Q: What does r²SCAN+rVV10 give for monoclinic Sn4As3Se [#12]?
A: The imaginary part of the interband dielectric function at 3 eV is 18 and the imaginary part of the interband dielectric function at 5 eV is 3.0.

Q: What does r²SCAN give for BaPdPt2Si2 [P-3m1]?
A: The imaginary part of the interband dielectric function at 0.5 eV is 31, the imaginary part of the interband dielectric function at 0.75 eV is 35, the imaginary part of the interband dielectric function at 1 eV is 20, the imaginary part of the interband dielectric function at 1.25 eV is 12, the imaginary part of the interband dielectric function at 1.5 eV is 10 and the imaginary part of the interband dielectric function at 2 eV is 12.

Task: estimate the r²SCAN result for orthorhombic Y2CoIrAl [#44].
Answer: imaginary part of the interband dielectric function at 3 eV 13 and imaginary part of the interband dielectric function at 5 eV 6.7

Task: estimate the r²SCAN result for tetragonal Zr4Ru5In [#123].
Answer: imaginary part of the interband dielectric function at 0.5 eV 23, imaginary part of the interband dielectric function at 0.75 eV 18, imaginary part of the interband dielectric function at 1 eV 21, imaginary part of the interband dielectric function at 1.25 eV 25, imaginary part of the interband dielectric function at 1.5 eV 28 and imaginary part of the interband dielectric function at 2 eV 20